Calculated properties

r²SCAN predicts that Ga₄CaO₇ (C2/c) has a root-mean-square displacement of Ca along one axis at 0 K of 0.048 Å, a root-mean-square displacement of Ga along one axis at 0 K of 0.038 Å and a root-mean-square displacement of O along one axis at 0 K of 0.059 Å.
r2SCAN+U gives MnCs₂P₂O₇ (Pnma) a root-mean-square displacement of Cs along one axis at 0 K of 0.048 Å, a root-mean-square displacement of Mn along one axis at 0 K of 0.046 Å, a root-mean-square displacement of P along one axis at 0 K of 0.046 Å and a root-mean-square displacement of O along one axis at 0 K of 0.069 Å.
r2SCAN+U predicts that FrNiAlF6 (Imma) has a root-mean-square displacement of Fr along one axis at 0 K of 0.042 Å, a root-mean-square displacement of Ni along one axis at 0 K of 0.040 Å, a root-mean-square displacement of Al along one axis at 0 K of 0.044 Å and a root-mean-square displacement of F along one axis at 0 K of 0.062 Å.
r²SCAN predicts that CsCl-type PdMg (Pm3̄m) has a root-mean-square displacement of Mg along one axis at 0 K of 0.055 Å and a root-mean-square displacement of Pd along one axis at 0 K of 0.040 Å.
r2SCAN+rVV10 gives Ca3BiAs (Pmmn) a root-mean-square displacement of Ca along one axis at 0 K of 0.058 Å, a root-mean-square displacement of Bi along one axis at 0 K of 0.038 Å and a root-mean-square displacement of As along one axis at 0 K of 0.044 Å.
r2SCAN+rVV10 gives KLi₂O₃H₃ (P2₁/m) a root-mean-square displacement of K along one axis at 0 K of 0.064 Å, a root-mean-square displacement of Li along one axis at 0 K of 0.080 Å, a root-mean-square displacement of O along one axis at 0 K of 0.070 Å and a root-mean-square displacement of H along one axis at 0 K of 0.135 Å.
r²SCAN gives ScCoTe (F4̄3m) a root-mean-square displacement of Co along one axis at 0 K of 0.040 Å, a root-mean-square displacement of Sc along one axis at 0 K of 0.043 Å and a root-mean-square displacement of Te along one axis at 0 K of 0.032 Å.
r²SCAN gives Ti3Sb (Pm-3n) a root-mean-square displacement of Ti along one axis at 0 K of 0.044 Å and a root-mean-square displacement of Sb along one axis at 0 K of 0.035 Å.